formula & symmetry & case & theory & energy of formation [eV per atom] & observed \\
\hline
ZnCr2Ge & P2_13 & - & DFT (r2SCAN) & -0.02 & - \\
Er3NiAl3Ge2 & P-62m & - & DFT (r2SCAN) & -0.82 & - \\
ScMg3N3 & R-3m & - & DFT (r2SCAN) & -1.17 & - \\
MoZr2GaN5 & Pm & - & DFT (r2SCAN) & -1.09 & - \\
GeV2Se5 & Pm & - & r²SCAN+rVV10 & -0.70 & - \\
Ru2Mn & Cmcm & - & DFT (r2SCAN) & -0.02 & - \\
TaW2N5 & P3 & - & DFT (r2SCAN) & -0.60 & - \\
VGd & C2/m & - & DFT (r2SCAN) & 0.07 & - \\
IrMnLa2N4 & I4/mmm & - & DFT (r2SCAN) & -0.95 & - \\
Ir4Fe3TaSb4 & P-43m & - & DFT (r2SCAN) & -0.25 & - \\
CaAlO5As & C2/c & - & r²SCAN+rVV10 & -2.63 & - \\
Mg2Zr & I4/mmm & - & DFT (r2SCAN) & 0.01 & - \\
Ti2GaSiN5 & C2/c & - & DFT (r2SCAN) & -1.27 & - \\
AlFeAc2O6 & P4/nbm & - & r²SCAN+U & -3.26 & - \\
AgSbO4H2 & P2_1/c & - & r²SCAN+rVV10 & -1.12 & - \\
Co2V2Ti3B12 & Immm & - & DFT (r2SCAN) & -0.82 & - \\
RuCr & Pmma & - & DFT-PBEsol & 0.11 & - \\
SrAgNbO4 & Cc & - & DFT (r2SCAN) & -2.49 & - \\
CsMgB3F12 & R-3 & - & DFT (r2SCAN) & -3.27 & - \\
Ga5Si & R-3m & - & DFT (r2SCAN) & 0.03 & - \\
FeS & Pnma & - & r²SCAN+rVV10 & -0.49 & FeS (α, iron-rich pyrrhotite): formation enthalpy -100 kJ/mol, or -0.5182 eV/atom \\
chalcopyrite AlInAs2 & - & - & DFT (r2SCAN) & -0.51 & - \\
SrSiB2O6 & P2_12_12_1 & - & DFT (r2SCAN) & -2.93 & - \\
MnSrGeO5 & Pnnm & - & r²SCAN+U & -2.22 & - \\
AcS2 & P4/mbm & - & DFT (r2SCAN) & -2.17 & - \\
Sn4AlRu3 & P-4n2 & no spin & r²SCAN+rVV10 & -0.22 & - \\
Pd13Ni2 & P-1 & - & DFT (r2SCAN) & 0.00 & - \\
Ho3Ta5Os8 & Pm-3m & - & DFT (r2SCAN) & -0.31 & - \\
Cu2SiO5 & P4/nmm & - & DFT (r2SCAN) & -1.35 & - \\
Al2BaSi2 & Cmcm & - & DFT (r2SCAN) & -0.30 & - \\
AlCu3 & C2 & - & r²SCAN+rVV10 & -0.17 & AlCu3 (phase not stated): formation enthalpy -16.8 kcal/mol (298 K) \\
Ir2Th6O8H9 & P4/m & - & r²SCAN+rVV10 & -2.29 & - \\